{"compound": "Au₈GeS₆(0 1 0) slab", "space_group": "Pna2₁, No. 33", "method": "DFT (r2SCAN)", "γ_surf [J/m²]": 0.33}
{"compound": "stannite HgCu₂SiTe₄(1 0 1) slab", "space_group": "I-42m, No. 121", "method": "DFT (r2SCAN)", "γ_surf [J/m²]": 0.35}
{"compound": "Au₆NaCs₈(11-23) slab", "space_group": "R-3, No. 148", "method": "DFT (r2SCAN)", "γ_surf [J/m²]": 0.18}
{"compound": "beta-BaZn2As2", "space_group": "I4/mmm", "system": "(001) surface", "method": "r2SCAN+rVV10", "γ_surf [J/m²]": 0.69}
{"compound": "V₂TiN(1 1 0) slab", "space_group": "P4/nmm, No. 129", "method": "DFT (r2SCAN)", "γ_surf [J/m²]": 2.19}
{"compound": "Ga₉Co₂La(20-21) slab", "space_group": "P6/mmm, No. 191", "system": "non-spin-polarized", "method": "DFT (r2SCAN)", "γ_surf [J/m²]": 0.90}
{"compound": "SnMgNa₂Te₄(3 1 -1) slab", "space_group": "C2, No. 5", "method": "r2SCAN+rVV10", "γ_surf [J/m²]": 0.40}
{"compound": "GaPd₂Pr(2 0 1) slab", "space_group": "Pnma, No. 62", "method": "DFT (r2SCAN)", "γ_surf [J/m²]": 1.22}
{"compound": "In3AlAs4", "space_group": "P-43m", "system": "(331) surface", "method": "r2SCAN+rVV10", "remark": "may be polar", "γ_surf [J/m²]": 0.94}
{"compound": "Sr₃Ba₃As₂N₂(11-20) slab", "space_group": "P6₃/mmc, No. 194", "method": "r2SCAN+rVV10", "remark": "may be polar", "γ_surf [J/m²]": 1.20}
{"compound": "Sb3AsTe6", "space_group": "R3m", "system": "(10-17) surface", "method": "r2SCAN+D4", "γ_surf [J/m²]": 0.33}
{"compound": "cubic barium zirconate(2 1 0) slab", "space_group": "Pm-3m, No. 221", "method": "DFT (r2SCAN)", "γ_surf [J/m²]": 1.44}
{"compound": "Cr₂NaK₃O₈(1 0 1) slab", "space_group": "C2/c, No. 15", "system": "non-spin-polarized", "method": "DFT (r2SCAN)", "γ_surf [J/m²]": 0.37}
{"compound": "kesterite-type ZnCu₂GeTe₄(2 1 3) slab", "method": "r2SCAN+rVV10", "γ_surf [J/m²]": 0.57}
{"compound": "Cu2BeSnS4", "space_group": "I-4", "system": "(101) surface", "method": "DFT (r2SCAN)", "γ_surf [J/m²]": 0.53}
{"compound": "zinc orthostannate(0 1 0) slab", "space_group": "Pnma, No. 62", "method": "DFT (r2SCAN)", "γ_surf [J/m²]": 0.58}
{"compound": "BiSnSm(1 5 1) slab", "space_group": "Cmcm, No. 63", "method": "r2SCAN+rVV10", "γ_surf [J/m²]": 0.99}
{"compound": "Nb₂ZrZnO₈(1 1 1) slab", "space_group": "P2, No. 3", "method": "r2SCAN+rVV10", "γ_surf [J/m²]": 1.44}
{"compound": "ZrSb(0 4 1) slab", "space_group": "Cmcm, No. 63", "method": "DFT (r2SCAN)", "γ_surf [J/m²]": 1.12}
{"compound": "Ga₂InY₂(3 0 1) slab", "space_group": "P4/mbm, No. 127", "method": "DFT (r2SCAN)", "γ_surf [J/m²]": 1.23}
{"compound": "AuHf(2 2 1) slab", "space_group": "Pm-3m, No. 221", "method": "DFT (PBEsol)", "γ_surf [J/m²]": 1.73}
{"compound": "Magnéli phase V₅O₉(1 0 -2) slab", "method": "DFT (r2SCAN)", "γ_surf [J/m²]": 0.93}
{"compound": "Zr₃Y₄O₁₂(1 1 1) slab", "space_group": "P-1, No. 2", "method": "r2SCAN+rVV10", "γ_surf [J/m²]": 1.16}
{"compound": "Bi₄Hg₃Sb₂(0 1 0) slab", "space_group": "P-1, No. 2", "method": "r2SCAN+rVV10", "remark": "perhaps lowered by a distortion", "γ_surf [J/m²]": 0.40}